We ran r2SCAN meta-GGA on gadolinium oxyhydroxide (P2₁/m, No. 11) and found that its largest atomic moment is 6.86 μB, its magnetisation is 0.00 T and its lead of parallel spins over the best other order is -5 meV per magnetic atom.